DFT results

Compound  Functional  Shortest Pb–Br bond distance between the central atom and a ligand [Å]  Longest Pb–Br coordination distance at the Pb center [Å]  Intrinsic atomic orbital charge on the central Pb [e]  Q_Bader of the central Pb [e]  Distance between the two central atoms [Å]
gaseous [PbBr2]2  PBE0-D3(BJ)  2.619  2.873  0.69  1.12  3.782